{"compound": "rhombohedral Al₂Ga₃PSb₄", "space_group": "R3m", "method": "r2SCAN meta-GGA", "formation energy [eV per atom]": -0.24}
{"compound": "ScZr2Au3Al3", "space_group": "Amm2", "system": "on the lattice of ScZr2Cu3Al3", "method": "HISS+SOC", "calculated band gap [eV]": 0.00}
{"compound": "trigonal Rh₂SrBa₃O₉", "space_group": "P-3m1", "system": "under 6 GPa", "method": "PBEsol+DMFT", "largest lasting moment of a d shell in the paramagnet [μB]": 1.108, "largest instantaneous moment of a d shell [μB]": 1.765}
{"compound": "hexagonal Co₆MoW", "space_group": "P-6m2", "method": "DFT (PBEsol)", "volume [Å³ per atom]": 11.2}
{"compound": "HgZn3S4", "space_group": "P3m1", "system": "+1% biaxial strain in the (0001) plane", "method": "r2SCAN meta-GGA", "remark": "doubtful", "static dielectric constant": 11.0}
{"compound": "tetragonal GaHg₂LiTe₄", "space_group": "I-4", "method": "DFT (PBEsol)", "elastic constant C33 [GPa]": 46.76, "elastic constant C44 [GPa]": 16.34, "Poisson's ratio (Hill average)": 0.332, "longitudinal speed of sound in a polycrystal [km/s]": 2.847, "transverse speed of sound in a polycrystal [km/s]": 1.429, "elastic Debye temperature [K]": 150.9}
{"compound": "hexagonal Cu₄CoSr", "space_group": "P-6m2", "method": "PET-OMat-S (machine-learned potential)", "formation energy [eV per atom]": 0.04}
{"compound": "Ge3Si3N8", "space_group": "P-6", "method": "PET-OMAD-S (machine-learned potential)", "shear modulus (Hill average) [GPa]": 88.88, "Young's modulus (Hill average) [GPa]": 232.8, "elastic constant C11 [GPa]": 332.2, "elastic constant C12 [GPa]": 161.4, "elastic constant C13 [GPa]": 101.9, "elastic constant C33 [GPa]": 442.0}
{"compound": "tetragonal RuCa₂LiO₆", "space_group": "I4/m", "system": "uniaxial strain ε = -0.8% along [110]", "method": "PET-OMat-S (machine-learned potential)", "volume [Å³ per atom]": 11.3}
{"compound": "monoclinic AgAuPt₇Pd₂", "space_group": "Cm", "system": "(010) plane strained biaxially by +1%", "method": "r2SCAN meta-GGA", "density of states within about 0.4 eV of the Fermi level [states/eV per atom]": 1.218, "energy relative to the unstrained cell [meV/atom]": 1.036, "mean in-plane stress, positive in tension [GPa]": 0.980}
{"compound": "PdO2F2", "space_group": "P-1", "system": "at 2 GPa", "method": "evGW0@PBEsol", "calculated smallest direct gap [eV]": 2.790}
{"compound": "cubic Zr₃Ge", "space_group": "Pm-3n", "method": "DFT (PBEsol)", "formation energy [eV per atom]": -0.42}
{"compound": "tetragonal SnNd₂LaO", "space_group": "P4/mmm", "system": "(001) plane strained biaxially by +2%", "method": "DFT-LDA", "calculated band gap [eV]": 0.00}
{"compound": "trigonal ThNa₂P₂", "space_group": "P-3m1", "method": "HSE06 hybrid DFT", "calculated smallest direct gap [eV]": 2.255, "shear modulus (Hill average) [GPa]": 33.52, "Young's modulus (Hill average) [GPa]": 82.48, "elastic constant C11 [GPa]": 114.3, "elastic constant C12 [GPa]": 33.62, "elastic constant C13 [GPa]": 28.94}
{"compound": "orthorhombic UNa₂O₄", "space_group": "Cmmm", "method": "LDA+U", "calculated smallest direct gap [eV]": 3.336}
{"compound": "TiRh4Zn2Ge", "space_group": "P4/mmm", "method": "PET-MAD-S 1.6 (machine-learned potential)", "shear modulus (Hill average) [GPa]": 70.50, "Young's modulus (Hill average) [GPa]": 187.2, "elastic constant C11 [GPa]": 286.6, "elastic constant C12 [GPa]": 105.0, "elastic constant C13 [GPa]": 148.2, "elastic constant C33 [GPa]": 252.2}